Calculated properties

Crystal  Space group  System  Functional  Result
SnMoS2Se2  P1  sulfur-site phosphorus (site 1 of 4), on 1 of 12 sublattice sites  DFT (LDA)  DOS near E_F (about ±0.4 eV) 0.316 states/eV per atom
V2TaMoS8  P-6m2  sulfur-site antimony (site 4 of 4), on 1 of 24 sublattice sites  HSE06+D3(BJ)  DOS near E_F (about ±0.4 eV) 0.197 states/eV per atom; spin polarisation near the Fermi level -32.90 %; net spin magnetic moment per cell 5.536 Bohr magnetons; largest local spin magnetic moment μ_spin 1.028 Bohr magnetons
AlB2-type titanium diboride  -  boron-site phosphorus, on 1 of 16 sublattice sites  DFT (r2SCAN)  DOS near E_F (about ±0.4 eV) 0.225 states/eV per atom
Fe3Co2Ni5  P3m1  cobalt-site zinc (next to 6 Co and 6 Ni), x_Zn = 25%  DFT (r2SCAN)  DOS near E_F (about ±0.4 eV) 0.909 states/eV per atom; spin polarisation near the Fermi level -67.49 %; net spin magnetic moment per cell 28.53 Bohr magnetons; largest local spin magnetic moment μ_spin 2.782 Bohr magnetons
WMoRu5Ag  Amm2  -  hybrid DFT (HSE06)  DOS near E_F (about ±0.4 eV) 0.499 states/eV per atom
Sc2RhPd  P4/mmm  palladium-site nickel, on 1 of 8 sublattice sites  DFT-PBEsol  DOS near E_F (about ±0.4 eV) 0.611 states/eV per atom
Ba2Au6Tl3In3  Pm  -  r2SCAN+D3(BJ)-ATM  DOS near E_F (about ±0.4 eV) 0.352 states/eV per atom; ΔH_mix relative to BaAu3In3 (Pmmn) and BaAu3Tl3 (Pmmn) -0.124 meV atom⁻¹
A15 Nb3Ir  -  niobium-site germanium, on 1 of 24 sublattice sites  optB86b-vdW  DOS near E_F (about ±0.4 eV) 0.756 states/eV per atom
La2Pd4AgSi3  P-4m2  Al substituting for Si (4-fold site), 1 in 12  BEEF-vdW  DOS near E_F (about ±0.4 eV) 0.613 states/eV per atom
Nb4InC2Se  P-6m2  carbon-site nitrogen, x_N = 12.5%  DFT-PBEsol  DOS near E_F (about ±0.4 eV) 0.452 states/eV per atom
Ti10Ga6N  P-31m  gallium-site aluminum, x_Al = 8.33%  vdW-DF3-opt2  DOS near E_F (about ±0.4 eV) 0.941 states/eV per atom
PtPd3Al3Ge  R3  neutral Pt vacancy, 32-atom cell  DFT-PBEsol  DOS near E_F (about ±0.4 eV) 0.217 states/eV per atom